formula & system & method & remark & log10 of the equilibrium site occupancy (fraction of sites) by the intact molecule at 250 °C, neglecting reactions \\
\hline
clean tungsten (110) surface & H2 adsorbed on a full inhibitor layer of 1,3-dimethylimidazol-2-ylidene (bound by IMe → C5H7N2* + ½ H2; 3.4 per nm²), supercell area 1.48 nm², p$_{gas}$ = 10 Pa & transition-state theory on optB88-vdW//r2SCAN+rVV10 & r2SCAN+rVV10 missed its lab check on layers' densities and losses & -7.2 \\